First-principles data

DD-r²SCAN run on Si, H interstitial (H_i), lowest-energy configuration for each charge state finished: (+/-) thermodynamic transition level above the valence band edge = 0.76 eV, ∂(ε(+1/-1) − E_VBM)/∂P = -27 meV/GPa, d[EC − ε(+1/-1)]/dP = 10 meV/GPa
r²SCAN+rVV10 run on W-site Ge in free-standing 2H-WSe2 single layer (remark: such values missed their lab check) finished: (-/2-) thermodynamic transition level above the valence band edge = 1.74 eV, (-/2-) thermodynamic transition level below the conduction band edge = -0.04 eV, (-1/-2) transition level referenced to vacuum = -3.61 eV
hybrid DFT (HSE06) run on yttrium aluminum garnet (Y3Al5O12), Ta interstitial (Ta_i) (remark: a lower state may be missing; spin-orbit coupling matters here, and is left out; less sure for a partly filled d or f shell; the host's gap may be too narrow; this method missed its lab check) finished: (+/-) thermodynamic transition level above the valence band edge = 5.80 eV, (+/-) thermodynamic transition level below the conduction band edge = 0.50 eV
hybrid DFT (HSE06) run on 3R-MoS2, Al atom occupying a Mo lattice site (Al_Mo) (remark: a charge may not be stable; not checked against measurements) finished: (2-/3-) thermodynamic transition level above the valence band edge = 1.18 eV, (2-/3-) thermodynamic transition level below the conduction band edge = 0.15 eV
hybrid DFT (HSE06) run on baddeleyite (ZrO2), Rh atom occupying a Zr lattice site (Rh_Zr), total spin moment of 0 μB in the -1 charge state and 1 μB in the -2 charge state (remark: one charge is never the lowest (negative U)) finished: (-/2-) thermodynamic transition level above the valence band edge = 4.02 eV, (-/2-) thermodynamic transition level below the conduction band edge = 1.27 eV
rev-vdW-DF2 run on substitutional Si on the Se site in freestanding InSe monolayer (remark: such values missed their lab check) finished: (2+/+) thermodynamic transition level above the valence band edge = -0.39 eV, (2+/+) thermodynamic transition level below the conduction band edge = 1.85 eV, (+2/+1) transition level referenced to vacuum = -6.55 eV, (+/0) thermodynamic transition level above the valence band edge = 0.04 eV, donor ionization energy (+/0) = 1.42 eV, (+1/0) transition level referenced to vacuum = -6.12 eV
hybrid DFT (HSE06) run on intralayer Cr interstitial in free-standing monolayer 2H-WS2 (remark: the same atoms are lower as another defect; such values missed their lab check) finished: (+/0) thermodynamic transition level above the valence band edge = 0.33 eV, donor ionization energy (+/0) = 2.03 eV, (+1/0) transition level referenced to vacuum = -5.78 eV, acceptor ionization energy (0/-) = 1.87 eV, (0/-) thermodynamic transition level below the conduction band edge = 0.49 eV, (0/-1) transition level referenced to vacuum = -4.25 eV
dielectric-dependent range-separated hybrid r²SCAN run on W on B's site in free-standing monolayer h-BN (remark: such values missed their lab check) finished: (2+/+) thermodynamic transition level above the valence band edge = -0.12 eV, (+2/+1) transition level referenced to vacuum = -7.96 eV, (+/0) thermodynamic transition level above the valence band edge = 2.51 eV, (+1/0) transition level referenced to vacuum = -5.34 eV, acceptor ionization energy (0/-) = 6.29 eV, (0/-1) transition level referenced to vacuum = -1.56 eV
r²SCAN with HSE06 band edges run on tetragonal BaTiO3 (P4mm), Na on Ba's site (remark: the perfect host is probably unstable at 0 K; the host's gap is unsure; the carriers probably lie mostly on the host's atoms; this method missed its lab check) finished: (+/-) thermodynamic transition level above the valence band edge = 0.44 eV, (+/-) thermodynamic transition level below the conduction band edge = 2.87 eV
r²SCAN with HSE06 band edges run on rutile SnO2 (P42/mnm, No. 136), W interstitial (W_i) (remark: a lower state may be missing; spin-orbit coupling matters here, and is left out; less sure for a partly filled d or f shell; an unsure finite-size correction; the host's gap may be too narrow; the guest may have taken a host atom's site) finished: (6+/4+) thermodynamic transition level above the valence band edge = 1.09 eV, (6+/4+) thermodynamic transition level below the conduction band edge = 1.76 eV
r²SCAN with HSE06 band edges + a hydrogenic model with r²SCAN's band mass run on zinc-blende CdS (F-43m, No. 216), H atom occupying a S lattice site (H_S) (remark: this method missed its lab check) finished: (+/0) thermodynamic transition level above the valence band edge = 2.08 eV, donor ionization energy (+/0) = 0.03 eV
G₀W₀@r²SCAN + r²SCAN relaxation energies run on HfO2 (Pca21, No. 29), P atom occupying an O lattice site (P_O), 4a site, nearest neighbours 3 Hf + 1 O, d_avg = 2.21 Å (remark: the host's gap may be too narrow; not converged with the cell's size; not checked against measurements) finished: (3+/+) thermodynamic transition level above the valence band edge = 2.93 eV
r²SCAN+rVV10 + SOC run on Ti_ad on free-standing ML SnO (remark: the same atoms are lower as another defect; such values missed their lab check) finished: (2+/+) thermodynamic transition level above the valence band edge = 0.59 eV, (2+/+) thermodynamic transition level below the conduction band edge = 2.82 eV, (+2/+1) transition level referenced to vacuum = -5.27 eV, (+/0) thermodynamic transition level above the valence band edge = 1.81 eV, donor ionization energy (+/0) = 1.60 eV, (+1/0) transition level referenced to vacuum = -4.05 eV
r²SCAN with HSE06 band edges + a hydrogenic model with r²SCAN's band mass run on Zn2SnO4 (P4122), Si on Zn's site, on the 4c site with 4 O neighbours at a mean 1.99 Å (remark: the host's gap may be too narrow) finished: (2+/+) thermodynamic transition level above the valence band edge = 3.16 eV, (2+/+) thermodynamic transition level below the conduction band edge = 0.11 eV, (+/0) thermodynamic transition level above the valence band edge = 3.24 eV, donor ionization energy (+/0) = 0.03 eV
hybrid DFT (HSE06) run on 4H-SiC, B-vacancy pair (B_Si–V_Si), both defect sites at hexagonal (h) Si positions, net magnetization 1 μB in charge state 0 and 0 μB in charge state -1 (remark: the same atoms are lower as another defect; may be a broken-symmetry spin state; the spin is unsure) finished: acceptor ionization energy (0/-) = 1.03 eV, (0/-) thermodynamic transition level below the conduction band edge = 2.11 eV
HISS run on GaN, W interstitial (W_i), net magnetization 1 μB (q = +3), 2 μB (q = +2), metastable geometry for q = +2 (remark: this method missed its lab check) finished: (3+/2+) thermodynamic transition level above the valence band edge = 2.38 eV, (3+/2+) thermodynamic transition level below the conduction band edge = 1.68 eV
DD-RSH-CAM run on YAl3N4 (Cm), Hf on Y's site, an ordered alloy (remark: spin-orbit coupling matters here, and is left out; less sure for a partly filled d or f shell; this method missed its lab check) finished: (+/0) thermodynamic transition level above the valence band edge = 4.19 eV, donor ionization energy (+/0) = 0.08 eV
rev-vdW-DF2 run on F on Se's site in free-standing monolayer 1T-HfSe2 (remark: a shallow level, mostly set by the cell's size; depends on the cell's size; such values missed their lab check) finished: (+/0) thermodynamic transition level above the valence band edge = 0.41 eV, donor ionization energy (+/0) = 0.16 eV, (+1/0) transition level referenced to vacuum = -5.29 eV
r²SCAN+rVV10 + SOC run on O_ad on free-standing ML GaSe (remark: the same atoms are lower as another defect; such values missed their lab check) finished: acceptor ionization energy (0/-) = 2.75 eV, (0/-) thermodynamic transition level below the conduction band edge = -0.19 eV, (0/-1) transition level referenced to vacuum = -3.30 eV, (-/2-) thermodynamic transition level above the valence band edge = 2.92 eV, (-/2-) thermodynamic transition level below the conduction band edge = -0.35 eV, (-1/-2) transition level referenced to vacuum = -3.14 eV
DD-r²SCAN run on HfZrO4 (Pc), W on Hf's site next to a vacancy of Zr, an ordered alloy, in its lowest form at each charge (remark: not checked against measurements) finished: (2-/3-) thermodynamic transition level above the valence band edge = 3.86 eV, ∂(ε(-2/-3) − E_VBM)/∂P = 0 meV/GPa, d[EC − ε(-2/-3)]/dP = 13 meV/GPa
hybrid DFT (HSE06) run on CuAu-ordered GaAlAs2, Zn atom occupying an Al lattice site (Zn_Al), alloy with ordered site occupancies (remark: may be too deep; not checked against measurements) finished: acceptor ionization energy (0/-) = 0.23 eV, (0/-) thermodynamic transition level below the conduction band edge = 1.62 eV
hybrid DFT (HSE06) run on β-Si3N4 (P63/m, No. 176), As atom occupying a N lattice site (As_N), N site in a shell of 3 Si, mean radius 1.74 Å, charge states -3 and -4 with net moments of 1 μB and 0 μB respectively (remark: it has rearranged away from the named sites; one charge is never the lowest (negative U); an unsure charge correction) finished: (3-/4-) thermodynamic transition level above the valence band edge = 4.98 eV, (3-/4-) thermodynamic transition level below the conduction band edge = 0.79 eV
hybrid DFT (HSE06) run on cubic Y2O3, Ag atom occupying an Y lattice site (Ag_Y), 8a site, CN = 6 (O), d_avg = 2.28 Å (remark: less sure for a partly filled d or f shell; the host's gap may be too narrow) finished: (2+/+) thermodynamic transition level above the valence band edge = 0.58 eV, (2+/+) thermodynamic transition level below the conduction band edge = 5.07 eV, (+/0) thermodynamic transition level above the valence band edge = 1.02 eV, donor ionization energy (+/0) = 4.64 eV, acceptor ionization energy (0/-) = 1.72 eV, (0/-) thermodynamic transition level below the conduction band edge = 3.94 eV
r²SCAN with HSE06 band edges + a polaron self-interaction correction run on α-quartz GeO2, Sn atom occupying a Ge lattice site (Sn_Ge) (remark: the host's gap may be too narrow) finished: (+/0) thermodynamic transition level above the valence band edge = 0.98 eV, donor ionization energy (+/0) = 4.51 eV